Simulation summary

nadorite (PbSbO₂Cl), at a temperature of 300 K by r2SCAN => cutoff frequency for 50% of the phonon heat transport 50 cm-1, cutoff frequency for 90% of the phonon heat transport 346 cm-1
calcium scandium oxide in Pnma, No. 62, at a temperature of 600 K by r2SCAN => cutoff frequency for 50% of the phonon heat transport 106 cm-1, cutoff frequency for 90% of the phonon heat transport 299 cm-1
zinc aluminum telluride in I-4, No. 82, at a temperature of 600 K by r2SCAN+rVV10 => cutoff frequency for 50% of the phonon heat transport 35 cm-1, cutoff frequency for 90% of the phonon heat transport 75 cm-1
WMoSe₂S₂ in P-3m1, No. 164, at a temperature of 300 K by r2SCAN+rVV10 => cutoff frequency for 50% of the phonon heat transport 86 cm-1, cutoff frequency for 90% of the phonon heat transport 133 cm-1